Compound  Space group  Case  Method  Calculated minimum direct band gap [eV]
ordered TlI0.5Cl0.5  Amm2  (001)-plane biaxial strain: +1%, cell clamped out of plane  HSE06  2.354
SnSSe  Pmn2_1  -  RS-DDH  1.683
chalcopyrite BeSiN2  I-42d  -  RS-DDH  5.364
NaScBi2O6  R3  -1.5% biaxial strain parallel to (0001)  SCAN0  2.824
Sc2S2Te  P-3m1  -  r2SCANh  2.042
KNbO3  Amm2  -  evGW0@r2SCAN  4.632
PbCd3Se2Te2  Amm2  -  HSE06  2.047
Sn2ClF5  I4mm  on the lattice of Pb2ClF5  evGW0@PBEsol  6.417
monoclinic AlNbO4  -  [010] axis strained uniaxially by +3%  r2SCAN  4.162
Hg2Zn2S3Te  P3m1  -  PBE0  0.593
SnPbGe2Si8  P1  +2.4% biaxial strain parallel to (010)  MN15  1.980
GaAl3As2Sb2  P-4m2  cell parameters taken from GaAl3P2Sb2  SCAN+rVV10  1.064